alpha-Al2O3, Cl_O-F_O, charge 0, atom: Al with 2 O at 1.80 to 1.86 Å, 1 F at 1.88 Å and 1 Cl at 2.23 Å, 1.3 Å from the defect; r²SCAN ΔSCF (remark: such values missed their lab check, which had only other elements); binding-energy shift of the Al 2p photoemission peak from its position in the defect-free material -0.96 eV; initial-state component of the aluminum 2p XPS chemical shift, referenced to the defect-free host -0.42 eV; final-state relaxation contribution to the Al 2p BE shift from the perfect-lattice value -0.54 eV